Simulation summary

1. RhSn3 (Cmce): r2SCAN meta-GGA absorption of a small sphere in water (400 to 700 nm) 11 μm²/μm³, absorption of a small sphere in water (700 to 1350 nm) 3.6 μm²/μm³
2. LuAlO3 (Cmcm): r2SCAN meta-GGA energy above hull 112 meV/atom, cohesive energy 6.79 eV/atom, density 6.87 g/cm³; vs observed: LuAlO3 (perovskite, Pnma): density = 8.34 g/cm³ (single crystal)
3. triclinic CNS₂F₅ (#2): r2SCAN+rVV10 distance to the next valence band 0.01 eV
4. monoclinic TiMg₃Li₂O₆ (#12): r2SCAN meta-GGA hole mass (at 6° from the normal to the ab plane) 0.94 m_e, hole mass (at 6° from a) 2.2 m_e, hole mass (along b) 4.4 m_e